First-principles data

| formula | space group | system | method | remark | ΔEf [eV/atom] |
|---|---|---|---|---|---|
| As2 Ba2 Cu1 Ni1 | P-6m2 | - | PBEsol | - | -0.75 |
| Al1 As4 Ga1 In2 | R3m | - | LAK | doubtful: it includes the strain energy of another functional's geometry | -0.45 |
| C1 N1 Nb1 W1 | P4/mmm | - | PBEsol | - | -0.37 |
| Cu1 Hf1 Li1 Sc1 Sn4 | Pmm2 | - | PBEsol | - | -0.39 |
| Er1 V2 | P6/mmm | - | PBEsol | - | 0.47 |
| Cs1 F6 V1 | F-43m | - | r²SCAN | - | -3.08 |
| Bi1 Nb2 O6 | C2/m | - | MACE-MPA-0 (machine-learned potential) | - | -2.37 |
| Al1 Au2 B1 Se4 | I-4 | - | r²SCAN | - | -0.27 |
| Ca2 Cu4 Ge3 Sc1 | P-4m2 | - | LDA | doubtful: it includes the strain energy of another functional's geometry | -0.42 |
| Ga2 O4 Sr1 | Pnma | - | SevenNet-0 (machine-learned potential) | - | -2.15 |
| Ba2MgHgAs4 | I-4m2 | - | HSE06 | doubtful: it includes the strain energy of another functional's geometry | -0.79 |
| Sc1 Ta1 Zn4 | P6_3mc | - | LDA | doubtful: it includes the strain energy of another functional's geometry | -0.13 |
| Cd1 Pb1 Se4 Sn2 | Imma | - | PBEsol | - | -0.45 |
| Ca1 O4 V2 | Cmcm | - | optPBE-vdW | not the ground state; doubtful: it includes the strain energy of another functional's geometry | -2.70 |
| ZnSnGePAs | P1 | - | r²SCAN | - | -0.07 |
| Pt2 Ta1 | Fd-3m | - | MACE-MPA-0 (machine-learned potential) | - | -0.26 |
| Ge1 O2 Si1 Sr6 | P4/mmm | - | PBEsol | - | -1.42 |
| C1 Si1 W1 Zr1 | R3m | - | MACE-MPA-0 (machine-learned potential) | - | -0.33 |
| Hf2 N4 Nb1 V1 | P-1 | ordering with P-1 symmetry, 80% of pairs unlike | HSE06 | doubtful: it includes the strain energy of another functional's geometry | -1.46 |
| Au1 Mn1 Rh4 | P-1 | - | r²SCAN | - | -0.06 |
| IrP | Pnma | - | PBEsol | - | -0.45 |
| Ag4 Al5 Co1 | P4/mmm | - | MACE-MPA-0 (machine-learned potential) | - | -0.14 |
| ordered HfSe0.5S0.5 | P-3m1 | - | SOGGA | doubtful: it includes the strain energy of another functional's geometry | -1.39 |
| Ag1 Ti1 Zn6 | P4/mmm | - | PET-MAD-S 1.6 (machine-learned potential) | - | -0.13 |